Crystal	Space group	Case	Functional	Remark	Result
the reaction CCHCHC(O)CHC* → CHCHC* + CCHCO* on Ru(10-15)	-	-	rev-vdW-DF2	this method missed its lab check	forward activation barrier from the adsorbed reactant 0.52 eV
dissociative ionization of gaseous WO2Cl into WO2 + Cl⁺ + 2 e⁻ by electron impact	-	-	CCSD(T)//ωB97X-D3(BJ)	not checked against measurements; some of this molecule's thresholds have a large triples correction	thermodynamic energy threshold E_thr at 0 K 17.66 eV
β-Si3N4(0001) with NH2 and NH coverages of 6.0 and 6.0 nm⁻²	-	band of the N-H stretch of hydrogen-bonded NH bonded to two Si (2 modes per cell) at the reacting site after the step N-H* + SiMe2(NMe2)2 → N-SiMe(NMe2)2* + CH4, 1.5 nm² supercell	r2SCAN+rVV10	such values missed their lab check in r2SCAN+rVV10; the product may have lower forms	mean harmonic wavenumber weighted by IR intensity 3331 cm⁻¹; harmonic wavenumber after deuteration (H → D) 2433 cm⁻¹
cadmium–platinum neutral-atom pair in isolation	-	lowest-energy electronic solution found, vs. two non-interacting atoms	scalar-relativistic ωB97M-V	not checked against measurements	pair interaction energy at an interatomic distance of 0.9 Å 464.3 eV; pair interaction energy at an interatomic distance of 1 Å 293.7 eV
Cl_S substitutional impurity in free-standing monolayer SnS with a puckered honeycomb lattice	-	-	HSE06 hybrid DFT	such values missed their lab check	E(+/-) - E_VBM 1.83 eV; E_CBM - E(+/-) 0.40 eV; (+1/-1) charge transition level relative to the vacuum level -3.38 eV
InGaZnO4 (amorphous, low density, 5.53 g/cm³)	-	96 O atoms, non-defective cell, melt-quench realization 1	HSE06 on r2SCAN geometries	such values missed their lab check; a learned potential made the glass	overall mean magnitude of the ¹⁷O NMR quadrupolar coupling C_Q 3.89 MHz; average absolute ¹⁷O NQCC (C_Q) across the 51 sites bonded to 3 metal cations 4.98 MHz; average absolute ¹⁷O NQCC (C_Q) across the 45 sites bonded to 4 metal cations 2.65 MHz
surface step RhCl(PF3)2* + AlH2* → Rh(PF3)2* + AlH2Cl* on the Al/Rh-terminated (110) face of RhAl	-	-	r2SCAN+rVV10//rev-vdW-DF2	this method puts whole depositions too far uphill	ΔE of reaction with adsorbates at infinite separation -1.55 eV
NH2- and H-covered GaN(10-10), each outermost Ga bearing one NH2 and each outermost N one H	-	reaction N-GaMe2* + H → N-GaMe(CH2)* + H2 (hydrogen abstraction by a radical; following N-H* + GaMe3 → N-GaMe2* + CH4; the grafted Ga is bonded to one N and one NH2 of the surface), surface cell area 0.99 nm²	transition-state theory on rev-vdW-DF2//r2SCAN+rVV10	not checked against measurements	common logarithm of the barrier-crossing frequency per free site, in s⁻¹, from the gas at 1 Torr and 100 °C 5.7; common logarithm of the barrier-crossing frequency per free site, in s⁻¹, from the gas at 1 Torr and 200 °C 5.6; common logarithm of the barrier-crossing frequency per free site, in s⁻¹, from the gas at 1 Torr and 300 °C 5.5; common logarithm of the barrier-crossing frequency per free site, in s⁻¹, from the gas at 1 Torr and 400 °C 5.4; log10(k/s⁻¹) from the adsorbed state at 100 °C 11.2; log10(k/s⁻¹) from the adsorbed state at 200 °C 11.5
zinc-blende GaAs	F-43m	S on As's site	DD-RSH-CAM	this method missed its lab check	highest stable charge state 1 e; lowest charge state that is stable 0.00 e
rock-salt MgO with 4 Sr for Mg in 16 formula units	-	one quasi-random cell, stress-free, space group Cm, pseudocubic axes a ≤ b ≤ c, single domain at 0 K and fixed strain	GGA-PBEsol	the same calculation in r2SCAN+rVV10 missed its lab check; a very soft mode makes the permittivity uncertain along one axis; the cell is polar, so this may be a frozen ferroelectric's response; its symmetry isn't settled; r2SCAN+rVV10 misses the rise in permittivity seen in real (Be,Mg)O films	average static dielectric constant 123; static dielectric constant along a 162; static εr along b 162; εc(0) 43.5
a-Al2O3 with a surface OH coverage of 7.2 per nm²	-	reaction O-[C3H9Si]* + GaMe3 → O-GaMe2* + [C3H9Si]Me (GaMe3 = trimethylgallium) at a full inhibitor layer of (dimethylamino)trimethylsilane (bound by SiMe3(NMe2) + H* → SiC3H9* + C2H7N; 2.7 per nm²), less one molecule per cell,, 1.11 nm² slab cell, gas phase at 10 Pa	transition-state theory on rev-vdW-DF2//r2SCAN+rVV10	not checked against measurements; an unconfirmed saddle; one patch of a glass that a learned potential made; the slab has a lower form; with estimated vibrations	log10 of the surface reaction rate constant relative to the adsorbed state, k in s⁻¹, T = 250 °C -8.4
aqueous species SnF2(OH)2²⁻	-	sawhorse structure, 2S + 1 = 1	ωB97M-V/SMD//B3LYP-D4 with 12 explicit outer waters	-	summed IAO partial charge of the outer waters -0.58 e
gaseous SiMe	-	name: methylsilicon	PBE0-D3(BJ)//ωB97X-D3(BJ)	not checked against measurements	vertical ionisation energy (VIE) 7.20 eV; AIE 7.10 eV; vertical electron affinity 0.83 eV; negative-ion vertical detachment energy 0.96 eV
vacant O site near the boundary between non-crystalline HfO2 and non-crystalline Al2O3	-	3-coordinated site (all Al) in a-Al2O3, 5.1 Å away from interface 2, EF at the top of the a-HfO2 valence band, μ set by molecular O2	HISS	one site in one model; not checked against measurements	defect formation energy in charge state 0 6.66 eV
MoCp(CO)2(NO)/purge/HCHO/purge sequence for thermal ALD of Mo on Mo(110)	-	doses: 10 Pa for 2 s then 100 Pa for 10 s, with 5 s purges	a mean-field microkinetic model on rev-vdW-DF2 (worse than guessing on published processes)	this model missed its lab check; the model has no sink for the precursor's carbon, so any that stays limits growth; saturation is unsure, as dense layers rebuild the surface; no growth of Mo, with solid C favoured; that may be false, as this functional puts deposition too far uphill	net Mo gain per ALD cycle at a substrate temperature of 100 °C 0.00 atoms/nm²; net Mo gain per ALD cycle at a substrate temperature of 300 °C 0.00 atoms/nm²
Si substituting for Co at the B20 CoSi(001)/O-terminated α-quartz SiO2(0001) coincidence interface	-	one antisite in an interface area of 1.54 nm², surface-cell ratio 8:7, relative rotation 0°, mismatch accommodated in SiO2 (2.9%, 1.8%)	r2SCAN meta-GGA	not checked against measurements; an idealized interface, with no sites tried inside the SiO2; the partner has distorted; the host has moments that may be an artifact; the interface was relaxed in a higher electronic state; the conductor would break within itself first; the fracture surfaces are metastable; the bare oxygen-rich face may have a lower form	antisite segregation energy to the free CoSi fracture surface relative to a substitutional site in bulk CoSi (negative if bound) -3.78 eV